Task: estimate the r²SCAN+rVV10 result for a surface Si atom (bonded to 3 Si, and to O of the adsorbate; 0.5 Å below the adsorbate-free surface's top heavy atom) beside intact adsorbed Mo(CO)6 on adsorbate-free Si(100) with buckled Si-Si dimers in a p(2×2) arrangement (areal coverage of 0.85 per square nanometer) (remark: at best metastable, as a reacted form is lower).
Answer: shortest bond length Si-Si 2.34 Å, longest bond length Si-Si 2.35 Å and bond length Si-O (to the adsorbate) 1.83 Å

Task: estimate the r²SCAN+rVV10 result for a surface Si atom (bonded to 3 Si and 4 Ti, and to O of the adsorbate; level with the adsorbate-free surface's top heavy atom) beside intact adsorbed CF3COOH on pristine (001) facet of C54-type TiSi₂ (areal coverage of 0.64 per square nanometer) (remark: the thin slab distorts; the surface is metastable, as it has a lower form).
Answer: shortest bond length Si-Si 2.50 Å, longest bond length Si-Si 2.61 Å, shortest bond length Si-Ti 2.58 Å, longest bond length Si-Ti 2.98 Å and bond length Si-O (to the adsorbate) 1.84 Å